Calculated properties

r2SCAN predicts that GaSb–AlSb alloy (40% AlSb) doped with Zn to 10^20.35 cm⁻³, grown at 695 °C, anion share 0.75 and a hydrogen partial pressure of 10^−4 bar, with a post-growth anneal at 350 °C (remark: in holes, at the solubility limit) has a log10 of the doping limit per cm³ of 20.73.

r2SCAN gives ZnTe, doped with 10^15 cm⁻³ Li, grown at 800 °C with anion share 1 (remark: in holes, at the solubility limit) a log10 of the doping limit per cm³ of 20.32.